Q: What does ωB97M-V//ωB97X-D3(BJ) give for the gas-phase dissociation WCl5(SMe) → WCl4(SMe) + Cl (remark: not checked against measurements)?
A: The bond dissociation energy at 0 K is 1.63 eV.

Task: estimate the CCSD(T)//ωB97X-D3(BJ) result for F atom loss from gaseous CF<sub>3</sub>CF<sub>2</sub>CH<sub>3</sub> to form CH<sub>3</sub>CF<sub>2</sub>CF<sub>2</sub> (parent molecule: 1,1,1,2,2-pentafluoropropane) (remark: not checked against measurements).
Answer: bond dissociation energy at 0 K 5.41 eV

Task: estimate the B2GP-PLYP-D3(BJ)//ωB97X-D3(BJ) result for the gas-phase dissociation SnCl3 → SnCl2 + Cl (remark: not checked against measurements).
Answer: bond dissociation energy at 0 K 1.74 eV

Q: What does PBE0-D3(BJ)//ωB97X-D3(BJ) give for the gas-phase dissociation ZrEt → Zr + C2H5 (remark: not checked against measurements; a ground state's spin is unsure; an atom's spin-orbit lowering may be too small)?
A: The bond dissociation energy at 0 K is 2.48 eV.